{"compound": "amorphous Al2O3 with 7.2 OH per nm²", "system": "reaction Hthd → thd* + H* (by O-H scission; Hthd = 2,2,6,6-tetramethyl-3,5-heptanedione (enol)), 2.22 nm² cell", "method": "r2SCAN+rVV10", "remark": "one patch of a glass that a learned potential made; the slab has a lower form", "Bader charge of the reacting Al atom at the transition state [e]": 2.60, "Bader charge of the reacting H atom at the transition state [e]": 0.67}